At the DD-RSH-CAM level, a hydrogen self-interstitial (H_{i}) in K2Pb(OH)6 [R-3] shows a transition level ε(1+/1-) measured from the VBM of 4.64 eV and a transition level ε(1+/1-) measured down from the CBM of 1.33 eV.
At the HSE06 level, the fluorine–magnesium complex (F_{N}–Mg_{Ga}) in GaN shows a transition level ε(1+/1-) measured from the VBM of 3.05 eV and a transition level ε(1+/1-) measured down from the CBM of 0.14 eV.
According to r2SCAN+rVV10 with HSE06 band edges, Cd vacancy in chalcopyrite CdSnAs2 [I-42d] has a transition level ε(0/1-) measured from the VBM of 0.02 eV, a transition level ε(0/1-) measured down from the CBM of 0.25 eV, a transition level ε(1-/2-) measured from the VBM of 0.08 eV and a transition level ε(1-/2-) measured down from the CBM of 0.19 eV.
According to PBE0, the fluorine–vacancy complex (F_{O}–V_{Sc}) in cubic Sc2O3 (remark: at or just beyond a band edge in HSE06) has a transition level ε(2-/4-) measured from the VBM of 6.35 eV and a transition level ε(2-/4-) measured down from the CBM of 0.10 eV.
According to r2SCAN with HSE06 band edges, a silicon-for-phosphorus substitution (Si_{P}) in Cd2GeP4 [Pnma] (Wyck. 4c, x/a = 0.1, y/b = 0.25, z/c = 0.42) has a transition level ε(0/1-) measured from the VBM of 0.04 eV and a transition level ε(0/1-) measured down from the CBM of 1.22 eV.
At the r2SCAN with HSE06 band edges level, interstitial hydrogen (H_{i}) in Ba10Bi7Sb3O30 [P-1] (remark: further charges may be stable) shows a transition level ε(1+/1-) measured from the VBM of 0.98 eV and a transition level ε(1+/1-) measured down from the CBM of 0.47 eV.
According to DD-RSH-CAM, a vacancy on the gallium sublattice (V_{Ga}) in Zr2Pt2GaBi [I-42d] (remark: further charges may be stable) has a transition level ε(1+/0) measured from the VBM of 0.31 eV, a transition level ε(1+/0) measured down from the CBM of 0.74 eV, a transition level ε(0/1-) measured from the VBM of 0.64 eV, a transition level ε(0/1-) measured down from the CBM of 0.42 eV, a transition level ε(1-/2-) measured from the VBM of 0.72 eV and a transition level ε(1-/2-) measured down from the CBM of 0.34 eV.
According to HSE06, a zirconium-for-neodymium substitution (Zr_{Nd}) in Nd(IO3)3 [P21/c] (remark: 4f levels left out) has a transition level ε(1+/1-) measured from the VBM of 3.20 eV and a transition level ε(1+/1-) measured down from the CBM of 1.71 eV.
At the r2SCAN with HSE06 band edges level, a tellurium-for-bismuth substitution (Te_{Bi}) in half-Heusler DyPdBi (remark: 4f levels left out) shows a transition level ε(1+/0) measured from the VBM of 0.24 eV and a transition level ε(1+/0) measured down from the CBM of 0.00 eV.
At the r2SCAN with HSE06 band edges level, interstitial hydrogen (H_{i}) in Sr3SbBO3 [P63/mmc] shows a transition level ε(0/1-) measured from the VBM of 1.46 eV and a transition level ε(0/1-) measured down from the CBM of 1.47 eV.
According to r2SCAN+rVV10 with HSE06 band edges, a fluorine-for-sulfur substitution (F_{S}) in PdGeSeS2 [C2/m] (4i Wyckoff site with reduced coordinates (0.13, 0, 0.96)) has a transition level ε(1+/0) measured from the VBM of 1.15 eV, a transition level ε(1+/0) measured down from the CBM of 0.89 eV, a transition level ε(0/1-) measured from the VBM of 1.32 eV and a transition level ε(0/1-) measured down from the CBM of 0.73 eV.
According to r2SCAN with HSE06 band edges, interstitial H in AlSiP3 [Pnma] has a transition level ε(1+/1-) measured from the VBM of 0.72 eV and a transition level ε(1+/1-) measured down from the CBM of 0.15 eV.
According to r2SCAN with HSE06 band edges, a zirconium-for-lanthanum substitution (Zr_{La}) in LaY3O6 [C2] (Wyckoff position 2a (0, 0, 0)) (remark: further charges may be stable) has a transition level ε(1+/1-) measured from the VBM of 4.95 eV and a transition level ε(1+/1-) measured down from the CBM of 0.24 eV.
At the r2SCAN+rVV10 with HSE06 band edges level, an oxygen self-interstitial (O_{i}) in V2O5 [Pnma] shows a transition level ε(4+/2+) measured from the VBM of 0.35 eV, a transition level ε(4+/2+) measured down from the CBM of 3.21 eV, a transition level ε(2+/0) measured from the VBM of 2.24 eV, a transition level ε(2+/0) measured down from the CBM of 1.32 eV, a transition level ε(0/2-) measured from the VBM of 3.53 eV and a transition level ε(0/2-) measured down from the CBM of 0.04 eV.
According to HSE06, a nitrogen-for-sulfur substitution (N_{S}) in ordered GeSe0.875S0.125 [P-1] (remark: further charges may be stable) has a transition level ε(0/1-) measured from the VBM of 0.18 eV and a transition level ε(0/1-) measured down from the CBM of 1.24 eV.
At the HSE06 level, a sulfur self-interstitial (S_{i}) in ordered ZnSe0.25S0.75 [R3m] shows a transition level ε(1+/0) measured from the VBM of 0.10 eV and a transition level ε(1+/0) measured down from the CBM of 2.62 eV.